BaAu2SnSb (space group I-4m2)
functional: r2SCAN+rVV10
intraband plasma frequency: 3.80 eV
√⟨v_F²⟩: 6.47 ×10⁵ m/s
bulk resistivity × electron mean free path: 23.8 ×10⁻¹⁶ Ω m²
ω_p,min: 3.34 eV
maximum plasma frequency: 4.01 eV
ρλ along the most favorable axis: 21.2 ×10⁻¹⁶ Ω m²

SnSi7N10 (space group Pc)
functional: r²SCAN
valence-band hole effective mass at an angle of 13° to a: 1.0 mₑ
b-axis hole mass m_h,b: 1.6 mₑ
hole effective mass m_h* at 13° from the (001) normal: 2.5 mₑ